At the DFT (r2SCAN) level, the (110) surface plane of zinc-blende BSb (film thickness 5.5 Å) shows a surface energy of 1.32 J/m².

According to DFT (r2SCAN), the (110) surface plane of orthorhombic Ga2S3 (Imm2, orthorhombic) (film thickness 13.7 Å) (remark: doubtful: it includes the strain energy of another functional's geometry) has a surface energy of 0.47 J/m².

According to MS2, the (110) surface of CsLi2Cl3 (Cmcm) (14.6 Å film) (remark: doubtful: it includes the strain energy of another functional's geometry) has a surface energy of 0.10 J/m².

At the PET-MAD-S 1.6 (machine-learned potential) level, the (100) surface plane of monoclinic TiTaGe2Si2 (C2, monoclinic) (film thickness 8.5 Å) shows a surface energy of 1.78 J/m².

According to DFT (PBE), the (111) surface plane of cubic Li2S (film thickness 16.5 Å) has a surface energy of 0.33 J/m².

According to SevenNet-0 (machine-learned potential), the (11-20) surface plane of rhombohedral Mg2CdZnS4 (R-3m, rhombohedral) (film thickness 3.7 Å) has a surface energy of 0.20 J/m².

According to DFT (r2SCAN), the (11-20) surface plane of rhombohedral WSiC2 (R3m, rhombohedral) (film thickness 7.8 Å) (remark: doubtful: it includes the strain energy of another functional's geometry) has a surface energy of 2.06 J/m².

At the SCAN level, the (001) surface plane of monoclinic InGaAlN3 (P2_1, monoclinic) (film thickness 4.9 Å) (remark: doubtful: it includes the strain energy of another functional's geometry) shows a surface energy of 2.24 J/m².

According to MACE-MPA-0 (machine-learned potential), the (11-20) surface plane of trigonal AuAlSn2 (P-3m1, trigonal) (film thickness 6.8 Å) has a surface energy of 0.51 J/m².

At the DFT (PBEsol) level, the (100) surface plane of tetragonal Sr2MgWO6 (I4/m, tetragonal) (film thickness 5.6 Å) shows a surface energy of 1.16 J/m².

At the DFT (r2SCAN) level, the (110) surface plane of chalcopyrite CuInSe2 (film thickness 8.2 Å) (remark: doubtful: it includes the strain energy of another functional's geometry) shows a surface energy of 0.42 J/m².

At the DFT (PBEsol) level, the (001) surface of InGaBi2 (P-4m2) (14.4 Å film) shows a surface energy of 0.30 J/m².

At the MACE-MPA-0 (machine-learned potential) level, the (100) surface of orthorhombic MgSiN2 (Pna21) (13.2 Å film) shows a surface energy of 2.03 J/m².

At the DFT (LDA) level, the (0001) surface plane of hexagonal NbSi2 (film thickness 6.6 Å) (remark: doubtful: it includes the strain energy of another functional's geometry) shows a surface energy of 2.57 J/m².

According to r²SCAN+D3(BJ), the (11-20) surface of delta′-NbN (P63/mmc) (7.5 Å film) has a surface energy of 3.36 J/m².

At the WC level, the (10-10) surface plane of alpha-quartz SiO2 (P3_221, trigonal) (film thickness 11.4 Å) (remark: doubtful: it includes the strain energy of another functional's geometry) shows a surface energy of 2.49 J/m². As measured, it has a surface energy of 1.03 J/m² (quartz, single crystal, (10-10) face, fracture surface energy).

According to DFT (r2SCAN), the (11-20) surface plane of rhombohedral AgBiAsI (R3m, rhombohedral) (film thickness 10.4 Å) (remark: doubtful: the cells may differ in a second way, such as a distortion that only some of them made, so their differences needn't come from the stated change) has a surface energy of 0.18 J/m².

At the DFT (PBE) level, the (001) surface plane of orthorhombic TaW2 (Fmmm, orthorhombic) (film thickness 6.7 Å) (remark: doubtful: it includes the strain energy of another functional's geometry) shows a surface energy of 3.24 J/m².

According to PET-OMat-S (machine-learned potential), the (010) surface of InSe (Pnnm) (16.6 Å film) has a surface energy of 0.54 J/m².

According to SevenNet-0 (machine-learned potential), the (110) surface plane of cubic NbC (F-43m, cubic) (film thickness 6.8 Å) has a surface energy of 1.87 J/m². Experiment gives NbC (Fm-3m) a mean surface energy of 2.35 J/m².

At the MACE-MPA-0 (machine-learned potential) level, the (010) surface plane of orthorhombic Ta2O5 (Cmmm, orthorhombic) (film thickness 19.5 Å) shows a surface energy of 0.69 J/m².

At the MACE-MPA-0 (machine-learned potential) level, the (111) surface plane of fcc Ag (film thickness 4.8 Å) shows a surface energy of 0.70 J/m². As measured, Ag (Fm-3m) has a mean surface energy of 1.13 J/m² (solid-vapor).

At the DFT (PBEsol) level, the (010) surface of LiBeBO3 (P-1) (11.9 Å film) shows a surface energy of 1.34 J/m².

At the revTPSS level, the (111) surface plane of fluorite CdF2 (film thickness 12.5 Å) (remark: doubtful: it includes the strain energy of another functional's geometry) shows a surface energy of 0.32 J/m².